| formula | symmetry | system | functional | remark | calculated smallest direct gap [eV] |
|---|---|---|---|---|---|
| Zn3S2Se | P3m1 | - | DFT (PBEsol) | - | 1.480 |
| Ga6AlP2As5 | Cm | +0.5% axial strain in the [100] direction | HSE06@PBE | doubtful: the k-mesh, or the interpolation on it, may be too coarse | 1.456 |